DFT results

tetragonal HfRhPtMg intermetallic in I-4m2
functional: HSE06
density of states within about 0.2 eV of the Fermi level: 0.224 states/eV per atom
mean Fermi velocity: 8.601 10⁵ m/s

trigonal Pt2Zn2Ga intermetallic in P-3m1
functional: r2SCAN
density of states within about 0.2 eV of the Fermi level: 0.386 states/eV per atom
Drude plasma energy (mean over directions): 6.870 eV
Drude plasma energy (in the basal plane): 7.288 eV
Drude plasma energy (along c): 5.944 eV
resistivity times mean free path, ρλ (mean over directions): 9.398 10⁻¹⁶ Ω m²
resistivity times mean free path, ρλ (in the basal plane): 8.510 10⁻¹⁶ Ω m²

cubic AgSn2 intermetallic in Fm-3m, under biaxial strain of -0.8% in the (111) plane
functional: HSEsol
remark: doubtful
density of states within about 0.2 eV of the Fermi level: 0.471 states/eV per atom
mean Fermi velocity: 11.39 10⁵ m/s

Mn2Fe2PdPt in P2/m
functional: PBEsol
remark: not the ground state
density of states within about 0.2 eV of the Fermi level: 1.014 states/eV per atom
spin polarisation near the Fermi level: 4.61 %
shear modulus (Hill average): 68.80 GPa
Young's modulus (Hill average): 180.9 GPa
Poisson's ratio (Hill average): 0.315
longitudinal speed of sound in a polycrystal: 4.839 km/s

CdI2-type TiTe2, applied [1-100]–[0001] shear of +1.5%
functional: r2SCAN-L
density of states within about 0.2 eV of the Fermi level: 0.461 states/eV per atom
mean Fermi velocity: 3.673 10⁵ m/s

Ta2Se in P4/nmm, +3% biaxial strain in the (001) plane
functional: r2SCAN
density of states within about 0.2 eV of the Fermi level: 0.503 states/eV per atom

monoclinic tantalum selenide (Ta2Se3) in P2_1/m, +2.4% biaxial strain parallel to (100), zero out-of-plane strain
functional: mBEEF
density of states within about 0.2 eV of the Fermi level: 0.449 states/eV per atom

trigonal IrBaSiO6 in P312
functional: LDA+U
density of states within about 0.2 eV of the Fermi level: 0.708 states/eV per atom
spin polarisation near the Fermi level: 22.04 %
largest spin moment on one atom: 0.551 μB

cubic CaLaAuGa intermetallic in F-43m
functional: WC
density of states within about 0.2 eV of the Fermi level: 0.657 states/eV per atom
mean Fermi velocity: 4.681 10⁵ m/s

BaCaZnAu2 in I-4m2
functional: HSE12s
density of states within about 0.2 eV of the Fermi level: 0.526 states/eV per atom

tetragonal Ti2VNi intermetallic in P4/mmm
functional: rVV10
density of states within about 0.2 eV of the Fermi level: 1.182 states/eV per atom
mean Fermi velocity: 2.874 10⁵ m/s

TaNb6In in Pm-3
functional: r2SCAN
density of states within about 0.2 eV of the Fermi level: 0.864 states/eV per atom

SrCa3Ga2 in P4mm
functional: PBEsol
remark: doubtful
density of states within about 0.2 eV of the Fermi level: 0.743 states/eV per atom

tetragonal MgAuZn2 intermetallic in P4/mmm
functional: LDA
density of states within about 0.2 eV of the Fermi level: 0.299 states/eV per atom
mean Fermi velocity: 11.65 10⁵ m/s

Ta2RuAl in Immm
functional: WC
density of states within about 0.2 eV of the Fermi level: 0.680 states/eV per atom
mean Fermi velocity: 3.853 10⁵ m/s

trigonal SnTiS2Te2 in P3m1
functional: HSE06+D3(BJ)
density of states within about 0.2 eV of the Fermi level: 0.175 states/eV per atom

orthorhombic molybdenum cobalt phosphide (Mo2CoP) in Amm2, using the Ta2CoP cell parameters
functional: SCAN+rVV10
density of states within about 0.2 eV of the Fermi level: 0.333 states/eV per atom
mean Fermi velocity: 2.473 10⁵ m/s

trigonal Hf3C2F in P-3m1
functional: HSE06
density of states within about 0.2 eV of the Fermi level: 0.236 states/eV per atom

ScIn2Al in P4/mmm, on the lattice of YIn2Al
functional: SCAN
density of states within about 0.2 eV of the Fermi level: 0.475 states/eV per atom

hexagonal ScNb3 intermetallic in P6_3/mmc
functional: r2SCAN+SOC
density of states within about 0.2 eV of the Fermi level: 1.111 states/eV per atom

monoclinic molybdenum phosphide (MoP2) in C2/m, using the NbP2 cell parameters
functional: LDA
density of states within about 0.2 eV of the Fermi level: 0.337 states/eV per atom

Y2LiSi2 in P4/mbm
functional: r2SCAN
density of states within about 0.2 eV of the Fermi level: 0.540 states/eV per atom

cubic Ti2MoCu intermetallic in Fm-3m
functional: LAK
density of states within about 0.2 eV of the Fermi level: 0.794 states/eV per atom
mean Fermi velocity: 3.492 10⁵ m/s

rhombohedral strontium copper phosphide (SrCu4P2) in R-3m, using the BaCu4P2 cell parameters
functional: r2SCAN
density of states within about 0.2 eV of the Fermi level: 0.222 states/eV per atom